Simulation summary

According to DFT (LDA), cubic Al<sub>4</sub>Co<sub>3</sub>Sc in #229 (remark: doubtful: the cell and its end members may not have kept one structure) has a mixing energy relative to ScAl and CoAl in the Pm-3m structure of 360.9 meV per atom.